Within PET-OMAD-S (machine-learned potential), Bi2Sb2P3Br3 (Cm) (remark: without LO-TO splitting) is found to have a highest optical phonon frequency at Γ of 330 cm-1. Ge3Si2 (R3m) (+3% equibiaxial strain in (100), other strain components zero) was studied in Tersoff (force field), where its strain energy per atom equals 24.09 meV atom⁻¹ and its average of the two in-plane principal stresses (tension taken as positive) equals 5.569 GPa. Within PET-OMat-S (machine-learned potential), Mg4CuSe5 (I4/mmm) is found to have an average volume per atom of 20 Å³/atom. α-VSO5 (moments aligned ferromagnetically) was studied in PBE+U, where its highest spin moment of any atom equals 1.060 μB.